DFT results

Formula & Space group & Case & Functional & Remark & Formation energy [eV/atom] \\
\hline
ZrNi2Si5 & I4/mmm & - & RPA@r2SCAN & - & -0.12 \\
cubic MgCo6GaC2 & Fm-3m, No. 225 & in the ferromagnetic phase & r2SCAN-L & doubtful: it includes the strain energy of another functional's geometry & -0.06 \\